| Formula | Space group | Case | Theory | E_form [eV] |
|---|---|---|---|---|
| intermetallic CaPd₄Ga₂Al | R3̄m | neutral Pd-site vacancy (14-fold site), supercell size: 32 atoms, reference: pure elements | SevenNet-0 (machine-learned potential) | 1.7 |